C diffusion along the coherent interface of Cu(111) with two sheets of h-BN, matched at 1:1 surface cells, rotated by 0°, BN strained by 0.7% and 0.7%
functional: rev-vdW-DF2
remark: the same calculation in r2SCAN missed its lab check; an idealized interface
energy barrier for interstitial carbon migration parallel to [-101]: 0.33 eV
energy barrier for interstitial carbon migration parallel to [1-21]: 0.33 eV

C diffusion along the Σ3(111)[1-10] symmetric tilt GB in fcc Cu
functional: DFT-PBEsol
remark: the same calculation in r2SCAN missed its lab check
energy barrier for interstitial carbon migration parallel to [1-10]: 1.01 eV
energy barrier for interstitial carbon migration parallel to [11-2]: 1.01 eV